Task: estimate the r2SCAN result for Na₃AuS₂ (R32).
Answer: hole mass (harmonic mean over directions) 1.664 m_e